First-principles data

fcc Cu(110) with 7.4 N atoms per nm², deposited at random and annealed, mean of 2 samples, 108 Å² surface cell | DFT-r2SCAN | mean Cu-N bond length between added atoms and the substrate: 1.90 Å